Formula  Case  Functional  Remark  Rise in G at 25 °C evaluated between the same two points as the ωB97M-V barrier [kJ/mol]
the aqueous oxidation of the Si-H bond of Si(OH)-H on an edge of a ten-atom cage cut from silicon and capped with H, as on a (100) face (a cluster model of silicon) by H2O2 with HF  3 further explicit waters, etchant at 1 mol/L, its parts already together, multistep oxidation  B3LYP-D4/C-PCM  this method missed its lab check  101.2
reaction in which H<sub>2</sub>O<sub>2</sub> in water oxidizes the indium–phosphorus bond of the InP model cluster In(OH)<sub>2</sub>(H<sub>2</sub>O)-PH<sub>2</sub>  4 further explicit waters, etchant at 1 mol/L, multistep oxidation  B3LYP-D4/C-PCM  this method missed its lab check; B3LYP-D4 and ωB97M-V disagree, so the saddle may be misplaced; the metal has fewer neighbors than in many solids, so may react far more easily than its film; the metal may hold too few waters; ωB97M-V's barriers on metals are below measured ones  86.5
the aqueous cleavage of the Ta-O bond of TaO(OH)2-OTaO(OH)2 (a cluster model of Ta2O5) by HF2⁻  1 further explicit water, etchant at 1 mol/L, a path on which the metal first binds the new group  B3LYP-D4/C-PCM  this method missed its lab check; the metal has fewer neighbors than in many solids, so may react far more easily than its film; the metal may hold too few waters; with so few waters the barrier may be far off; ωB97M-V's barriers on metals are below measured ones; forms with a further bridge, which can be much lower, were left out  52.1
the aqueous cleavage of the Si-C bond of Si(OH)3-CH2F (a cluster model of a low-k film, as made or after a plasma) by acid hydrolysis with H3O⁺  3 further explicit waters, etchant at 1 mol/L, associative path  B3LYP-D4/C-PCM  this method missed its lab check; probably too high, as the hydronium must stay beside the bond  212.6
the aqueous cleavage of the Si-C bond of Si(OH)3-CH2F (a cluster model of a low-k film, as made or after a plasma) by F⁻  3 further explicit waters, etchant at 1 mol/L, associative path  B3LYP-D4/C-PCM  this method missed its lab check  150.8